Calculated properties

- SnHf5Sb2 (I4/mcm): r2SCAN+SOC calculated band-gap energy 0.0 eV
- PtY2Si3 (P6/mmm), Sb dopant on a Si site, 1 in 12: HISS+SOC density of states N(E) averaged over approximately E_F ± 0.4 eV 0.247 states/eV per atom
- Cu2AgY3(110) slab (P4/mmm), 7.4 Å film: PBEsol specific surface energy 1.2 J/m²
- Mg5Ga2 (C2/c), (001) surface, 4.5 Å film: r2SCAN E_vac − E_F 3.7 eV
- HgLi2SiSe4(100) slab (I-42m), 11.4 Å film: HSE12 ionization energy 5.9 eV
- VTaC2 (P4mm), neutral Ta-on-V antisite (site 3 of 3), 48-atom cell: r2SCAN mean radial displacement of the defect's first coordination shell (positive outward) 0.032 angstrom, maximum displacement of a host atom from its unrelaxed position 0.038 angstrom
- AgHfSc, (001)-oriented film, about 12 Å thick ({001} on the underlying tetragonal axes), with Li for the outermost Sc: PBEsol E_vac − E_F 3.7 eV
- Zn4RbP3 (R-3m), C dopant on a P site (4-fold site), 1 in 12: BLYP (remark: doubtful) total spin magnetic moment of the cell 0.287 μB, largest on-site spin moment 0.017 μB